First-principles data

compound, symmetry, case, theory, remark, result
bismuth indium selenide (BiInSe2), #123, -, G0W0 from r²SCAN, -, G0W0 quasiparticle lifetime of electrons 2 eV above the Fermi level 5.1 fs; inelastic mean free path of electrons at 2 eV from one-shot GW 6.8 nm; inelastic mean free path of electrons at 5 eV from one-shot GW 1.3 nm; inelastic lifetime τ of 2 eV holes in the G0W0 approximation 12.2 fs; inelastic mean free path (IMFP) of 2 eV holes from G₀W₀ 6.0 nm
CaYTe2, P-3m1, start: r²SCAN, G0W0 from r²SCAN, -, G0W0 quasiparticle lifetime of electrons 2 eV above the Fermi level 4.1 fs; inelastic mean free path of electrons at 2 eV from one-shot GW 1.2 nm; inelastic mean free path of electrons at 5 eV from one-shot GW 0.8 nm
As3Te2, #166, -, G0W0 from r²SCAN, -, G0W0 quasiparticle lifetime of electrons 2 eV above the Fermi level 12.4 fs; inelastic mean free path of electrons at 2 eV from one-shot GW 11.0 nm; inelastic mean free path of electrons at 5 eV from one-shot GW 1.9 nm; inelastic lifetime τ of 2 eV holes in the G0W0 approximation 5.5 fs; inelastic mean free path (IMFP) of 2 eV holes from G₀W₀ 4.5 nm
niobium nickel hydride (NbNiH3), #63, -, G0W0 from r²SCAN, -, G0W0 quasiparticle lifetime of electrons 2 eV above the Fermi level 3.1 fs; inelastic mean free path of electrons at 2 eV from one-shot GW 1.1 nm; inelastic mean free path of electrons at 5 eV from one-shot GW 0.5 nm; inelastic lifetime τ of 2 eV holes in the G0W0 approximation 6.1 fs; inelastic mean free path (IMFP) of 2 eV holes from G₀W₀ 1.2 nm
hafnium zirconium boride (HfZrB4), #191, -, G0W0 from r²SCAN, a lower bound, G0W0 quasiparticle lifetime of electrons 2 eV above the Fermi level 32.9 fs; inelastic mean free path of electrons at 2 eV from one-shot GW 25.6 nm; inelastic lifetime τ of 2 eV holes in the G0W0 approximation 32.9 fs; inelastic mean free path (IMFP) of 2 eV holes from G₀W₀ 22.2 nm
Ge2Sb2Te3, #166, start: r²SCAN, G0W0 from r²SCAN, -, G0W0 quasiparticle lifetime of electrons 2 eV above the Fermi level 18.1 fs; inelastic mean free path of electrons at 2 eV from one-shot GW 11.9 nm; inelastic lifetime τ of 2 eV holes in the G0W0 approximation 4.8 fs; inelastic mean free path (IMFP) of 2 eV holes from G₀W₀ 3.8 nm; inelastic mean free path of electrons at 5 eV from one-shot GW 1.8 nm
Ge5Te4I, #139, start: r²SCAN, G0W0 from r²SCAN, -, G0W0 quasiparticle lifetime of electrons 2 eV above the Fermi level 6.4 fs; inelastic mean free path of electrons at 2 eV from one-shot GW 7.8 nm; inelastic lifetime τ of 2 eV holes in the G0W0 approximation 20.6 fs; inelastic mean free path (IMFP) of 2 eV holes from G₀W₀ 15.6 nm; inelastic mean free path of electrons at 5 eV from one-shot GW 1.7 nm
Hf2CN, #123, -, G0W0 from r²SCAN, -, G0W0 quasiparticle lifetime of electrons 2 eV above the Fermi level 9.5 fs; inelastic mean free path of electrons at 2 eV from one-shot GW 9.8 nm; inelastic mean free path of electrons at 5 eV from one-shot GW 1.6 nm; inelastic lifetime τ of 2 eV holes in the G0W0 approximation 18.4 fs; inelastic mean free path (IMFP) of 2 eV holes from G₀W₀ 12.4 nm
NbAu4, I4/m, start: r²SCAN, G0W0 from r²SCAN, -, G0W0 quasiparticle lifetime of electrons 2 eV above the Fermi level 2.4 fs; inelastic mean free path of electrons at 2 eV from one-shot GW 1.4 nm; inelastic lifetime τ of 2 eV holes in the G0W0 approximation 6.9 fs; inelastic mean free path (IMFP) of 2 eV holes from G₀W₀ 3.2 nm; inelastic mean free path of electrons at 5 eV from one-shot GW 1.1 nm
Au-Cd-Zn compound Au4Cd3Zn, #123, -, G0W0 from r²SCAN, -, G0W0 quasiparticle lifetime of electrons 2 eV above the Fermi level 19.3 fs; inelastic mean free path of electrons at 2 eV from one-shot GW 25.7 nm; inelastic mean free path of electrons at 5 eV from one-shot GW 5.1 nm; inelastic lifetime τ of 2 eV holes in the G0W0 approximation 15.0 fs; inelastic mean free path (IMFP) of 2 eV holes from G₀W₀ 18.2 nm
Sc2PSe, P4/mmm, -, G0W0 from r²SCAN, -, G0W0 quasiparticle lifetime of electrons 2 eV above the Fermi level 3.0 fs; inelastic mean free path of electrons at 2 eV from one-shot GW 0.8 nm; inelastic mean free path of electrons at 5 eV from one-shot GW 0.7 nm; inelastic lifetime τ of 2 eV holes in the G0W0 approximation 17.7 fs; inelastic mean free path (IMFP) of 2 eV holes from G₀W₀ 9.0 nm
strontium aluminum silicide (SrAlSi5), #62, start: r²SCAN, G0W0 from r²SCAN, -, G0W0 quasiparticle lifetime of electrons 2 eV above the Fermi level 14.3 fs; inelastic mean free path of electrons at 2 eV from one-shot GW 5.4 nm; inelastic mean free path of electrons at 5 eV from one-shot GW 1.1 nm
nickel monophosphide (NiP), #194, -, G0W0 from r²SCAN, -, G0W0 quasiparticle lifetime of electrons 2 eV above the Fermi level 6.6 fs; inelastic mean free path of electrons at 2 eV from one-shot GW 5.0 nm; inelastic mean free path of electrons at 5 eV from one-shot GW 2.6 nm; inelastic lifetime τ of 2 eV holes in the G0W0 approximation 8.2 fs; inelastic mean free path (IMFP) of 2 eV holes from G₀W₀ 1.7 nm
Ag-Hg compound Ag2Hg, #71, -, G0W0 from r²SCAN, -, G0W0 quasiparticle lifetime of electrons 2 eV above the Fermi level 14.2 fs; inelastic mean free path of electrons at 2 eV from one-shot GW 17.6 nm; inelastic mean free path of electrons at 5 eV from one-shot GW 4.4 nm; inelastic lifetime τ of 2 eV holes in the G0W0 approximation 13.5 fs; inelastic mean free path (IMFP) of 2 eV holes from G₀W₀ 15.5 nm
Tl-Pb-Bi compound TlPb6Bi3, #166, start: r²SCAN, G0W0 from r²SCAN, -, G0W0 quasiparticle lifetime of electrons 2 eV above the Fermi level 8.7 fs; inelastic mean free path of electrons at 2 eV from one-shot GW 7.4 nm; inelastic lifetime τ of 2 eV holes in the G0W0 approximation 7.6 fs; inelastic mean free path (IMFP) of 2 eV holes from G₀W₀ 6.1 nm; inelastic mean free path of electrons at 5 eV from one-shot GW 1.4 nm
In-Sn compound In2Sn, #164, -, G0W0 from r²SCAN, -, G0W0 quasiparticle lifetime of electrons 2 eV above the Fermi level 10.3 fs; inelastic mean free path of electrons at 2 eV from one-shot GW 15.3 nm; inelastic mean free path of electrons at 5 eV from one-shot GW 3.1 nm; inelastic lifetime τ of 2 eV holes in the G0W0 approximation 12.7 fs; inelastic mean free path (IMFP) of 2 eV holes from G₀W₀ 15.2 nm